First-principles data

According to PBEsol, PbMnF6 (R-3, rhombohedral) (with the lattice vectors of PbReF6) (remark: doubtful) has a largest atomic spin magnetic moment of 2.507 μB. According to LDA+U, barium monoferrite (BaFe2S4) (I4/m) has a largest atomic spin magnetic moment of 3.691 μB. At the MS-B86bl level, CuGeF6 (P-1, triclinic) (-1.5% (001) biaxial strain, out-of-plane dimension fixed) shows a largest atomic spin magnetic moment of 0.807 μB. According to LDA+U, KCoO2 (P4/nmm) (+1% biaxial strain in the (001) plane) (remark: not the ground state) has a largest atomic spin magnetic moment of 2.991 μB. According to HSE12s, Na2MoBr6 (R-3, rhombohedral) has a largest atomic spin magnetic moment of 1.693 μB. According to rMS-RPBEl, SrNiP (P-6m2) (on the lattice of SrPtP) (remark: doubtful) has a largest atomic spin magnetic moment of 0.000 μB. According to rVV10, MgVI4 (R-3m) (+1.2% uniaxial strain along [11-20]) has a largest atomic spin magnetic moment of 2.783 μB, a strain energy per atom of 0.678 meV atom⁻¹ and a uniaxial tensile stress (negative in compression) of 0.536 GPa. At the PBEsol level, BaSrCrTaO6 (F-43m, cubic) (remark: not the ground state) shows a largest atomic spin magnetic moment of 2.395 μB. According to PBEsol+SOC, FeF4 (Cmmm) (-0.75% uniaxial strain along [100]) (remark: not the ground state) has a largest atomic spin magnetic moment of 3.162 μB and a highest atom-resolved orbital moment mL in absolute value of 0.005 μB. At the r2SCAN+rVV10 level, MgMn2Se2Te (Imm2, orthorhombic) (with the lattice vectors of MgZn2Se2Te) shows a largest atomic spin magnetic moment of 4.433 μB. At the PBEsol level, NaMnCl3 (R-3) (-1.5% biaxial strain in the (11-20) plane) shows a largest atomic spin magnetic moment of 4.436 μB, a strain energy per atom of 1.429 meV atom⁻¹ and a half-trace of the in-plane stress tensor (compression negative) of -0.671 GPa. At the M06-SX level, IrPdO4 (Cmmm, orthorhombic) (+2.25% (001) biaxial strain, out-of-plane dimension fixed) shows a largest atomic spin magnetic moment of 0.763 μB. At the r2SCAN+rVV10 level, CaMnSiCO6 (R3, rhombohedral) shows a largest atomic spin magnetic moment of 4.385 μB and a formation energy referenced to the R-3 phases of CaMnC2O6 and CaMnSi2O6 of 32.31 meV atom⁻¹. According to r2SCAN, CdMoF6 (R-3, rhombohedral) has a largest atomic spin magnetic moment of 1.281 μB. According to HSE06, nickel metasilicate (R-3, rhombohedral) (ε_[0001] = -0.75%, uniaxial) has a largest atomic spin magnetic moment of 1.738 μB, a strain energy per atom of 0.542 meV atom⁻¹ and a uniaxial tensile stress (negative in compression) of -2.664 GPa. At the PBEsol+SOC level, Zr2VFe3 (R-3m) (remark: doubtful: the result may owe much to the strain of another method's geometry) shows a largest atomic spin magnetic moment of 1.554 μB.